[ωB97X-D3(BJ)] the product complex of the gas-phase ligand exchange InF3 + AlCl3 → InClF2 + AlCl2F, singlet: Al-F distance (bond that the reaction forms) = 1.64 Å, Al-F Mayer bond order (bond that the reaction forms) = 1.15
[ωB97X-D3(BJ)] initial complex of GaF₃ with AlH(CH₃)₂ on the gas-phase ligand-exchange pathway to GaHF₂ + Al(CH₃)₂F, singlet: Al-F distance (bond that the reaction forms) = 1.76 Å, Al-F Mayer bond order (bond that the reaction forms) = 0.71
[ωB97X-D3(BJ)] intermediate in the gas-phase ligand-exchange reaction MoOF₄ + Al(CH₃)₂Cl → MoOClF₃ + Al(CH₃)₂F, singlet, with both the old and the new bonds: Al-F distance (bond that the reaction forms) = 1.78 Å, Al-F Mayer bond order (bond that the reaction forms) = 0.63
[PBE0-D3(BJ)] gaseous AlF3(OMe2): Al-F distance (centre to ligand) = 1.654 Å, Al-O distance (centre to ligand) = 1.898 Å, intrinsic atomic orbital charge on the central Al = 1.65 e, Bader charge on the central Al = 2.58 e